First-principles data

r2SCAN meta-GGA predicts that Hf4Ta3Mo4Os in P4/mmm, No. 123 has an E_form of -0.1 eV/atom. r2SCAN meta-GGA gives NiBeSi in Pnma, No. 62 a hyperbolic bandwidth of 0.00 eV, a C* of 6, a lightness in CIE L*a*b* colour space of 79, an a* (+ red, − green) of -3, a CIE 1976 colour parameter b* of 5 and a lowest of the three principal plasma energies of 3.37 eV. Boltzmann equation in r2SCAN predicts that Be3Sn2P4Se in P1 has a relative coherence contribution to the lattice thermal conductivity at 300 K (BTE, r2SCAN) of 0.23 %, a ratio of maximum to minimum directional lattice thermal conductivity at 300 K from the Boltzmann transport equation with the r2SCAN functional of 1.17, a minimum principal component of κ_ph(300 K) from the BTE at the r²SCAN level of 21.11 W m⁻¹ K⁻¹, an average relative linewidth ⟨Γ/ω⟩ at 300 K from the r2SCAN phonon Boltzmann equation of 0.52 %, an average κ_L at 300 K (BTE, r2SCAN) of 22.48 W m⁻¹ K⁻¹ and a mean phonon thermal conductivity κ_ph at 300 K and 20 nm grain size calculated with the r2SCAN functional of 2.45 W m⁻¹ K⁻¹. HSE06 hybrid DFT gives RuTa2O6 in P4_2/mnm, No. 136 a calculated smallest direct band-gap energy E_g,dir of 2.30 eV. r2SCAN meta-GGA predicts that Mg2AgB3 in Cmcm has an electrical resistivity due to phonon scattering at 300 K in the direction of highest conductivity, calculated with r²SCAN of 7.70 micro-ohm cm. HSE06 hybrid DFT gives Ge3Sb4Se9S3 in R3c, No. 161 a calculated energy gap of 1.9 eV. RPBE against the same mixture relaxed again gives Ti3ON in R-3, No. 148 (compare: mixture) an E_RPBE(compound) − E_RPBE(competing-phase mixture) of 45 meV/atom. r2SCAN meta-GGA predicts that LiZrSe2 in Fd-3m has an incompressibility of 59 GPa. r2SCAN+rVV10 predicts that CaAl3(NO2)F12 in Cmcm, No. 63 has a rigidity modulus of 37 GPa and an elastic modulus of 93 GPa. HSE06 hybrid DFT predicts that ScAlN2 in Pna21 has a calculated smallest direct band-gap energy E_g,dir of 4.33 eV. r2SCAN meta-GGA gives the (111) surface of Ta5W4B2 in P4/mbm a surface energy σ of 3.3 J m-2. HSE06 with spin-orbit coupling predicts that BiSbB3N3 in P3, No. 143 has a single-axis share of the spin texture at the conduction band minimum in HSE06 of 50 %, a CBM spin splitting (HSE06) of 124 meV, a HSE06 band-gap energy (SOC included) of 0.62 eV, a VB-edge spin splitting Δ_v from HSE06 of 20 meV, a HSE06 linear spin-splitting constant α_CBM of 3.01 eV Å and an overall weight of one spin axis in the CB-edge spin texture with the HSE06 hybrid functional of 50 %.